Computed values

Fe4CoPt5 [P4/mmm], -2.25% uniaxial strain along [100] by PBEsol => DOS near E_F (about ±0.2 eV) 0.720 states/eV per atom, spin polarisation in the vicinity of the Fermi level -39.94 %, maximum atom-resolved spin moment 2.852 μB, uniaxial stress (tension positive) -9.982 GPa
body-centered tetragonal In, +2.4% biaxial strain parallel to (001) by PW91 => DOS near E_F (about ±0.2 eV) 0.484 states/eV per atom, ⟨v_F⟩ 13.78 10⁵ m/s
NaCl-type InTe by PBE+D3 => DOS near E_F (about ±0.2 eV) 0.482 states/eV per atom, ⟨v_F⟩ 9.642 10⁵ m/s
1T''-NbTe2 by PBE+D3(BJ) => DOS near E_F (about ±0.2 eV) 0.401 states/eV per atom
K2Pb2CS [P3m1] by PBE => DOS near E_F (about ±0.2 eV) 0.828 states/eV per atom
Pd4GeSi3 [Pm], +1% uniaxial deformation along [100] by PBE => DOS near E_F (about ±0.2 eV) 0.267 states/eV per atom, strain energy 0.402 meV per atom, uniaxial stress (tension positive) 0.880 GPa
Li2RhGa [F-43m], +3% (001) biaxial strain, out-of-plane dimension fixed by PBEsol => DOS near E_F (about ±0.2 eV) 0.345 states/eV per atom, ⟨v_F⟩ 7.439 10⁵ m/s, average in-plane normal stress (+ tensile, − compressive) 5.181 GPa
Na6GeTe [P-6m2] by WC => DOS near E_F (about ±0.2 eV) 0.243 states/eV per atom
In2PSb [R3m] by PBEsol+D3 => DOS near E_F (about ±0.2 eV) 0.054 states/eV per atom
CaIrSi3 [I4mm] by PBE => DOS near E_F (about ±0.2 eV) 0.383 states/eV per atom
Mn6MgInC2 [Fm-3m], spin polarization neglected by PBEsol => DOS near E_F (about ±0.2 eV) 1.941 states/eV per atom, E − E_FM (FM-initialized reference) 177.4 meV per Mn atom
CaLaAg4Ge4 [C2/m], with the lattice vectors of CaLaCu4Ge4 by PBE => DOS near E_F (about ±0.2 eV) 0.283 states/eV per atom
PdIrSi [P-62m] by r2SCAN+rVV10 => DOS near E_F (about ±0.2 eV) 0.606 states/eV per atom
IrPtP2F2 [P3m1], 1.5 GPa by LDA (VWN) => DOS near E_F (about ±0.2 eV) 0.552 states/eV per atom
TiSnSe4, nanosheet, +1.5% in-plane biaxial strain by PBEsol => DOS near E_F (about ±0.2 eV) 0.215 states/eV per atom, strain energy 3.931 meV per atom, mean in-plane 2D stress (positive = tensile) 1.088 N/m
MgHgSe2 [R-3m] by LDA (VWN) (remark: doubtful) => DOS near E_F (about ±0.2 eV) 0.230 states/eV per atom